{"formula": "inward oxygen diffusion at MoSi2(112) (tetragonal phase, Si-terminated)", "case": "most weakly bound O adatom at a coverage of 9.7 atoms/nm² (8 per cell), the rest remaining adsorbed, from its most stable surface site to its most stable subsurface site within 2.15 Å of the surface", "xc": "RPBE + harmonic transition-state theory on rescaled rev-vdW-DF2 geometries and vibrations", "remark": "not checked against measurements; the layer reconstructs the surface, and other reconstructions may be lower; metastable, as a structure with another adatom moved lies lower", "log10 of the rate constant in s⁻¹ (200 °C)": -2.5, "log10 of the rate constant in s⁻¹ (300 °C)": 0.2, "log10 of the rate constant in s⁻¹ (400 °C)": 2.1}
{"formula": "aqueous HF with H3O⁺ cleaving the Si-O bond of Si(C(CH3)3)(OH)2-OSiH3 (low-k film or silane monolayer, cluster model)", "case": "extra explicit H2O: 3, etchant: 1 mol/L, preassociated, mechanism: associative", "xc": "LC-ωPBE-D3(BJ)/SMD//B3LYP-D4", "remark": "this method missed its lab check", "Gibbs energy barrier at 25 °C (largest rise from the reactants or any minimum reached first) [kJ/mol]": 80.3, "log10 of the Eyring rate per bond in s⁻¹ (25 °C, 1 mol/L of preassociated etchant)": -1.3}
{"formula": "tetragonal P42/nmc phase of Hf0.5Zr0.5O2 with Al (3.12% of cation sites) and Sc (3.12% of cation sites), charge-balanced by vacancies on 1.56% of the O sublattice", "case": "fully relaxed Hf15Zr15AlScO63 supercell, one special quasi-random structure", "xc": "PBEsol", "remark": "the same calculation in r2SCAN+rVV10 missed its lab check", "energy relative to the polar Pca21 phase [meV per formula unit]": 19.1}
{"formula": "Fe (elemental iron)", "sg": "Im-3m", "case": "(110)[001] shear loading, all other σij = 0", "xc": "PBEsol", "remark": "not checked against measurements; functionals differ widely for this metal; in PBEsol an instability sets in before the peak", "engineering shear strain at the peak stress [%]": 28}
{"formula": "the reactant complex of the gas-phase oxidative addition Rh(CH2CHCH2)(CO) + H2S → RhH(CH2CHCH2)(SH)(CO)", "case": "singlet", "xc": "PBE0-D3(BJ)//ωB97X-D3(BJ)", "remark": "not checked against measurements", "enthalpy at 298 K relative to the separated reactants [kJ/mol]": -115.6}
{"formula": "fluorinated wurtzite ZnO(0001), with 5.6 bridging F per nm²", "case": "etch step *ZnF2 + *O + HF(g) + H2O(g) → *ZnF2-F + *O-H + H2O(g), where F is shared with Zn and Zn (HF splitting its H-F bond over ZnF2 and O, with H2O as the proton's relay), 1.08 nm² cell", "xc": "HSE06-D3(BJ)//r2SCAN+rVV10", "remark": "not checked against measurements; other bonds change too; the polar slab has an unscreened field; the product isn't quite the equation's", "reaction energy (from the separated reactants to the separated products) [eV]": -0.74, "reaction energy (from the separated reactants to the adsorbed products, before desorption) [eV]": -1.79, "desorption energy of the gaseous product [eV]": 1.06}
{"formula": "non-crystalline Ga-Zn oxide of metal composition Ga:Zn = 2:1", "case": "O atom (bonded to 2 Ga and 1 Zn at 1.82 to 2.01 Å) (the lower in coupling of 2 such), quenched sample no. 7, free of defects", "xc": "HSE06 on r2SCAN geometries", "remark": "such values missed their lab check; a learned potential made the glass", "quadrupole coupling C_Q of ¹⁷O [MHz]": -3.82}
{"formula": "decomposition of adsorbed Zn(C2H5)2 to adsorbed Zn(C2H5) and adsorbed C2H5 on the Co(0001) surface", "xc": "r2SCAN+rVV10//rev-vdW-DF2", "remark": "the same calculation in rev-vdW-DF2 missed its lab check; it probably has a faster way to split; no saddle, as the path falls straight to the products; a reactant or product has no intact minimum", "energy of the proposed path's top relative to the gas-phase reactant [eV]": -1.09}
{"formula": "C-type yttrium(III) oxide", "case": "substitutional aluminum impurity at the yttrium site adjacent to a substitutional aluminum impurity at the yttrium site, energetically preferred configuration in each charge state", "xc": "r2SCAN", "remark": "not checked against measurements", "relaxation volume (charge 0) [Å³]": -25.8, "slope of the formation energy with tensile biaxial strain in the (001) plane (charge 0, minimum over orientations) [meV/%]": 177, "slope of the formation energy with tensile biaxial strain in the (001) plane (charge 0, maximum over orientations) [meV/%]": 336, "slope of the formation energy with tensile strain under uniaxial stress along [110] (charge 0, minimum over orientations) [meV/%]": 31, "slope of the formation energy with tensile strain under uniaxial stress along [110] (charge 0, maximum over orientations) [meV/%]": 188}
{"formula": "GaAs (gallium(III) arsenide)", "case": "gallium-on-arsenic antisite adjacent to a substitutional oxygen impurity at the arsenic site, charge -1, atom: O with 3 Ga at 2.01 to 2.03 Å, part of the defect", "xc": "PBEsol ΔSCF on r2SCAN geometries", "remark": "such values missed their lab check; one k-point can split like atoms by about 0.3 eV; less sure, as charge may have moved towards the hole", "core-level O 1s binding-energy shift (relative to O on As's site at charge +1) [eV]": -0.40}
{"formula": "hydroxylated m-HfO2(-111) surface (OH coverage: 2.3 nm⁻² terminal, 2.3 nm⁻² bridging)", "case": "band of the O-H stretch of hydrogen-bonded OH bonded to two Hf (the higher in wavenumber of 2 such; one mode per cell) at the reacting site after the step O-H* + O-Hf(OH)3* → (O)2Hf(OH)2* + H2O (earlier: HfCl4 binds at O-H and loses Cl as HCl, then H2O replaces the grafted group's Cl with OH, releasing HCl (three times)), cell area 1.3 nm²", "xc": "r2SCAN+rVV10", "remark": "not checked against measurements; the product may have lower forms", "infrared intensity (per cell, field normal to the surface) [km/mol]": 12}
{"formula": "amorphous In-Zn oxide (In:Zn = 1:5)", "case": "In atom (bonded to 6 O at 2.11 to 2.44 Å), defect-free, quenched sample 6", "xc": "HSE06 on r2SCAN geometries", "remark": "such values missed their lab check, which had only other elements; a learned potential made the glass", "quadrupole coupling C_Q of ¹¹⁵In [MHz]": 350}